SiO2 (amorphous, dried, strained exposed Si, 1.4 free OH/nm²), reaction PH3 → PH2* + H* (opening one of the surface's Si-O bonds), cell footprint 1.45 nm²; HSE06-D3(BJ)//r2SCAN+rVV10 (remark: r2SCAN+rVV10 missed its lab check on barriers; one patch of a glass that a learned potential made; the slab has a lower form); activation energy E_a referenced to the adsorbed state 0.84 eV; apparent barrier (transition state vs. separated reactants) 0.12 eV
amorphous InGaZnO4 of low density (5.24 g/cm³), O atom (bonded to 2 Ga and 1 Zn; 2.50 Å from the defect) at interstitial H (charge +1; as a hydroxyl; nearest metals In at 2.6 Å, Zn at 2.7 Å, Zn at 2.7 Å, Zn at 2.7 Å and Ga at 3.3 Å); r²SCAN (remark: such values missed their lab check; a learned potential made the glass); ¹⁷O NMR quadrupolar coupling parameter C_Q 4.61 MHz; quadrupole asymmetry parameter η 0.63
Ru(acac)3 adsorbed on Ru/Si-terminated CsCl-type RuSi(110), acac: acetylacetonate; r2SCAN+rVV10//rev-vdW-DF2 (remark: the same calculation in rev-vdW-DF2 missed its lab check); binding energy to the surface (negative if bound) -1.40 eV; reaction energy to form it from solid ruthenium and gaseous CH4, H2O and H2 17.52 eV
formation of 2 NH2* from N2H4* on Ru(0001) at a precoverage of 9.8 NH nm⁻², 1.02 nm² of surface per periodic cell; r2SCAN+rVV10//rev-vdW-DF2 (remark: the same calculation in rev-vdW-DF2 missed its lab check on clean surfaces' barriers; the barrier may be too high, as the path starts above the reactants' lowest state; the layer rearranges into a higher form than its reference, and a lower one may exist; any barrier to entering the layer is left out); saddle-point energy with respect to the gaseous reactant -0.36 eV